Computed values

Crystal; Space group; System; Theory; Result
orthorhombic cesium platinum telluride (Cs2PtTe2); Immm; (110) facet; r2SCAN+rVV10; E_vac − E_VBM 2.96 eV
tetragonal titanium tin oxide (TiSn6O8); I-4; -; r2SCAN+rVV10; "hydrogenic donor binding energy 46.9 meV; effective donor Bohr radius aD 10.5 Å; effective static dielectric constant seen by a point charge 14.8"
monoclinic BeAu2O3(OH)F; P21/m; -; DFT-HSE06; "calculated direct gap Eg^dir 3.05 eV; calculated electronic band gap Eg with SOC included 3.12 eV"
orthorhombic Zr2N2Te; Pnma; -; r2SCAN+rVV10; ΔHf -1.45 eV per atom
orthorhombic titanium tungsten boride (Ti2WB5); Cmcm; -; DFT-r2SCAN; ΔHf -0.93 eV per atom
monoclinic bismuth niobium oxide (BiNbO5); P21/c; -; DFT-HSE06; calculated direct gap Eg^dir 0.73 eV
monoclinic gold tantalum oxide (AuTaO4); P2/c; -; DFT-r2SCAN; net magnetization 0.00 μB per atom
tetragonal Rh2TiGa intermetallic; P4/mmm; -; DFT-PBEsol; net magnetization 0.00 μB per atom
BiAsO3; I41md; -; DFT-HSE06; calculated direct gap Eg^dir 3.70 eV
La4Bi2O9; P1; -; G0W0@r2SCAN (with r2SCAN's spin-orbit coupling added); "calculated minimum direct band gap (G0W0+SOC) 4.20 eV; calculated energy of the minimum direct gap above Eg in G₀W₀ with SO coupling 0.18 eV"
monoclinic zinc gallium tin nitride (ZnGa2SnN4); Pc; -; r2SCAN+rVV10; "density 6.42 g/cm3; energy relative to competing phases 4 meV atom⁻¹; cohesive energy (E_coh) 4.23 eV per atom"
monoclinic RbAgZrTeS2; P21/m; -; DFT-r2SCAN; bulk modulus K 33 GPa